Formula; Method; Work of separation W_sep [J/m^2]; Shortest distance across the interface [angstrom]; Junction contact potential [eV]
hexagonal LaZn₅(11-21) on top of cubic ZrN(100); r2SCAN+rVV10; 1.59; 2.11; 1.73